hexagonal GeMn₃, +1.2% biaxial strain parallel to (112̄0) / PET-OMat-S (machine-learned potential) (remark: without LO-TO splitting) / top zone-centre optical mode: 289 cm^-1